{"formula": "2H-tungsten diselenide", "sg": "#194", "case": "complex of interstitial hydrogen and oxygen replacing selenium, 2H polytype, at the measured lattice, charge -1, atom: O with 1 H at 1.00 Å and 3 W at 2.21 Å, part of the defect", "xc": "PBEsol ΔSCF on r2SCAN geometries", "remark": "such values missed their lab check", "O 1s core-level binding energy shift relative to substitutional O on the Se site in charge state 0 [eV]": 0.96}